r2SCAN meta-GGA run on amorphous In-Ga-Zn-O (In:Ga:Zn = 2:1:3), Zn atom (bonded to 4 O; 2.18 Å from the defect) at an O vacancy (charge +2; the missing O was bonded to 1 In, 1 Ga and 2 Zn; nearest metals Zn at 2.2 Å, Ga at 2.3 Å, Zn at 2.4 Å, In at 2.6 Å and Zn at 3.4 Å) (remark: such values missed their lab check; a learned potential made the glass) finished: ⁶⁷Zn quadrupolar coupling constant C_Q = 21.7 MHz, electric field gradient asymmetry parameter = 0.80
r2SCAN meta-GGA run on amorphous Ga-Zn oxide (Ga:Zn = 1:2), Zn atom (bonded to 4 O; 3.84 Å from the defect) (the higher in coupling of 2 such) at an O vacancy (charge 0; the missing O was bonded to 4 Zn; nearest metals Zn at 1.5 Å, Zn at 1.6 Å, Zn at 1.9 Å, Zn at 2.2 Å and Zn at 3.1 Å) (remark: such values missed their lab check; a learned potential made the glass) finished: ⁶⁷Zn quadrupolar coupling constant C_Q = 28.9 MHz, electric field gradient asymmetry parameter = 0.81
HSE06 on r2SCAN geometries run on amorphous Ga-Zn-O with Ga:Zn = 1:5, Zn atom (bonded to 4 O; 3.00 Å from the defect) at an O vacancy (charge +2; the missing O was bonded to 4 Zn; nearest metals Zn at 2.1 Å, Zn at 2.4 Å, Zn at 2.6 Å, Zn at 3.0 Å and Ga at 3.2 Å) (remark: such values missed their lab check; a learned potential made the glass; includes a lasting rearrangement of the glass; the sign means little, as η is near 1) finished: ⁶⁷Zn quadrupolar coupling constant C_Q = -24.5 MHz
LAK on r2SCAN geometries run on amorphous In-Zn oxide (In:Zn = 1:2), Zn atom (bonded to 5 O; 3.02 Å from the defect) at interstitial H (charge -1; as a hydroxyl; nearest metals Zn at 2.5 Å, Zn at 2.6 Å, Zn at 2.6 Å, In at 2.7 Å and In at 2.7 Å) (remark: such values missed their lab check; a learned potential made the glass; it may ionize in a larger cell; metals trap two of the electrons, and in HSE06 such forms are almost never as stable as charge +1; includes a lasting rearrangement of the glass) finished: ⁶⁷Zn quadrupolar coupling constant C_Q = 12.4 MHz